Calculations on holes in ZnInGeAs3 (Cm) with r2SCAN with spin–orbit coupling (remark: The undoped crystal's own electrons and holes change the coefficient by 10 μV/K or more up to 10¹⁹ per cm³ at 300 K, up to 10¹⁹ at 600 K and up to 10²⁰ at 900 K, and the second set's often at heavier doping and lower temperature too. Those values, of which some even have their sign reversed, hang on the gap, and on giving electrons and holes the same relaxation time. r2SCAN usually makes a gap too narrow. HSE06 gives these bands a gap of 0.25 eV) yield a Seebeck coefficient at 600 K (doping 1e+18 per cm³) of -45 μV/K, a Seebeck coefficient at 600 K (doping 1e+19 per cm³) of 63 μV/K, a Seebeck coefficient at 600 K (doping 1e+20 per cm³) of 144 μV/K and a Seebeck coefficient at 600 K (doping 1e+21 per cm³) of 63 μV/K.
With HSE06 with spin–orbit coupling, we obtain for hole carriers in WSe$_2$ (tungsten diselenide) (No. 187) a Seebeck coefficient at 600 K (doping 1e+18 per cm³) of 608 μV/K, a Seebeck coefficient at 600 K (doping 1e+19 per cm³) of 410 μV/K, a Seebeck coefficient at 600 K (doping 1e+20 per cm³) of 217 μV/K and a Seebeck coefficient at 600 K (doping 1e+21 per cm³) of 64 μV/K.
With HSE06 with spin–orbit coupling, we obtain for hole carriers in La$_2$Ag$_2$O$_2$TeSe (No. 99) a Seebeck coefficient at 600 K (doping 1e+18 per cm³) of 549 μV/K, a Seebeck coefficient at 600 K (doping 1e+19 per cm³) of 354 μV/K, a Seebeck coefficient at 600 K (doping 1e+20 per cm³) of 185 μV/K and a Seebeck coefficient at 600 K (doping 1e+21 per cm³) of 94 μV/K.
Calculations on electron transport in IrPTe (No. 198) with r2SCAN with spin–orbit coupling (remark: The undoped crystal's own electrons and holes change the coefficient by 10 μV/K or more up to 10¹⁸ per cm³ at 900 K, and the second set's often at heavier doping and lower temperature too. Those values hang on the gap, and on giving electrons and holes the same relaxation time. r2SCAN usually makes a gap too narrow. HSE06 gives these bands a gap of 1.45 eV) yield a Seebeck coefficient at 600 K (doping 1e+18 per cm³) of -536 μV/K, a Seebeck coefficient at 600 K (doping 1e+19 per cm³) of -340 μV/K, a Seebeck coefficient at 600 K (doping 1e+20 per cm³) of -160 μV/K and a Seebeck coefficient at 600 K (doping 1e+21 per cm³) of -63 μV/K.